First-principles data

Calculations on SrMgIn2Al (I-4m2) with r²SCAN yield a Mg quadrupolar coupling magnitude of 5.14 MHz, a highest Mg NQR frequency of 1.54 MHz, a principal EFG component Vzz at the In site of -2.00 ×10²¹ V/m², an indium electric field gradient (EFG) asymmetry parameter of 0.94, an In quadrupolar coupling magnitude of 37.4 MHz and a highest In NQR frequency of 5.76 MHz.

Calculations on Ba2Mg4InSi3 (P-4m2, tetragonal) with r²SCAN yield an In quadrupolar coupling magnitude of 435 MHz and a highest In NQR frequency of 72.5 MHz.

Calculations on BaMnRhO6 (P312, trigonal) with r²SCAN yield an O quadrupolar coupling magnitude of 3.27 MHz and a highest O NQR frequency of 0.917 MHz.

Calculations on LaRu2Al3 (Cmcm, orthorhombic) with r²SCAN yield a Ru quadrupolar coupling magnitude of 148 MHz and a highest Ru NQR frequency of 44.3 MHz.

With r²SCAN, we obtain for Sc2ZrP (Cmcm, orthorhombic) a Zr quadrupolar coupling magnitude of 33.6 MHz, a highest Zr NQR frequency of 9.81 MHz, a principal EFG component Vzz at the P site of 1.74 ×10²¹ V/m² and a phosphorus electric field gradient (EFG) asymmetry parameter of 0.99.

Calculations on Sr2CuReN4 (P2_1/m, monoclinic) with r²SCAN yield a Re quadrupolar coupling magnitude of 199 MHz and a highest Re NQR frequency of 55.9 MHz.

With r²SCAN, we obtain for Rb2ReF6 (P-3m1) a Re quadrupolar coupling magnitude of 313 MHz, a highest Re NQR frequency of 93.8 MHz, a principal EFG component Vzz at the F site of 10.6 ×10²¹ V/m² and a fluorine electric field gradient (EFG) asymmetry parameter of 0.08.

Calculations on SrRuIrGa2 (I-4m2) with r²SCAN yield a Ru quadrupolar coupling magnitude of 56.4 MHz, a highest Ru NQR frequency of 16.9 MHz, a principal EFG component Vzz at the Ga site of 3.37 ×10²¹ V/m², a gallium electric field gradient (EFG) asymmetry parameter of 0.27, a Ga quadrupolar coupling magnitude of 13.9 MHz and a highest Ga NQR frequency of 7.05 MHz.

With r²SCAN, we obtain for NaLi2Cl3 (I4/mmm, tetragonal) a Li quadrupolar coupling magnitude of 0.029 MHz and a highest Li NQR frequency of 0.014 MHz.

Calculations on HfGeSe6 (C2/m, monoclinic) with r2SCAN+rVV10 yield a Ge quadrupolar coupling magnitude of 64.3 MHz and a highest Ge NQR frequency of 10.7 MHz.

Calculations on CrRh3Ga2 (P-3m1, trigonal) with r²SCAN yield a Ga quadrupolar coupling magnitude of 2.54 MHz and a highest Ga NQR frequency of 1.35 MHz.

With r²SCAN, we obtain for BaNd2MnS5 (I4/mcm, tetragonal) a Mn quadrupolar coupling magnitude of 29.3 MHz and a highest Mn NQR frequency of 8.80 MHz.

Calculations on KNa(O2)2 (P2/c) with r²SCAN yield a Na quadrupolar coupling magnitude of 1.45 MHz and a highest Na NQR frequency of 0.744 MHz.

With r²SCAN, we obtain for Zr6MnS2 (P-62m, hexagonal) a S quadrupolar coupling magnitude of 2.57 MHz and a highest S NQR frequency of 1.29 MHz.

With r²SCAN, we obtain for Cs4KReO6 (C2/m) a Re quadrupolar coupling magnitude of 132 MHz and a highest Re NQR frequency of 38.9 MHz.

Calculations on LaCuTeS (R-3m, rhombohedral) with r2SCAN+rVV10 yield a Cu quadrupolar coupling magnitude of 1.13 MHz, a highest Cu NQR frequency of 0.565 MHz, a principal EFG component Vzz at the Te site of -10.8 ×10²¹ V/m², a tellurium electric field gradient (EFG) asymmetry parameter of 0.00 and a principal EFG component Vzz at the S site of 0.00 ×10²¹ V/m².